DFT results

Within HSE06-D3(BJ)//r²SCAN+rVV10, the reaction Si2H6(g) + Cl* → SiH3* + SiH3Cl(g) (exchange with a surface group; the two bonds swap partners) at a surface Si atom that is rebonded to a step on Cl-covered Si(001)-2×1 with rebonded SB steps (4.73 nm² cell) (remark: not checked against measurements; other bonds change too; the product isn't quite the equation's) is found to have a reverse barrier (from the adsorbed products) of 0.57 eV.